Simulation summary

rev-vdW-DF2 predicts that InHBr (space group C2/m) has a formation energy of -0.6 eV per atom. r2SCAN gives the La2CrO6 (001) surface (space group #15) (slab thickness = 4.0 Å) a CBM depth below vacuum of 2.8 eV. r2SCAN+rVV10 predicts that alpha-NiMoO4 (space group C2/m) has a formation energy of -1.9 eV per atom. In experiments on NiMoO4 (C2/m), the formation enthalpy is -251.3 kcal/mol, or -1.816 eV/atom (298 K). LDA predicts that Ti2ZrS3Se3 (space group #146) has a volume per atom of 20 Å³/atom. LDA gives a neutral germanium monovacancy in HfGe3Si2N8 (space group #160) (28-site supercell, all Δμ = 0 relative to the elemental phases) (remark: doubtful: it includes the strain energy of another functional's geometry) a ΔEf of 4.5 eV. BEEF-vdW predicts that substitutional calcium on the magnesium site in Ba2MgMoO6 (space group #225) (substitution level 1/4) has a substitution energy E_sub of -0.2 eV. r2SCAN predicts that the Co4Ni (001) surface (space group #71) (slab thickness = 12.2 Å) has an electronic DOS in a window of about ±0.2 eV centered on the Fermi energy of 0.916 states/eV per atom, a spin polarization near the Fermi level of -67.91 % and a maximum local spin moment of 1.961 μ_B. PBEsol predicts that substitutional cesium on the barium site in Ba2LaTaO6 (space group #148) (with 12.5% cesium) has a cell spin magnetic moment of 1 μ_B and a maximum local spin moment of 0.056 μ_B.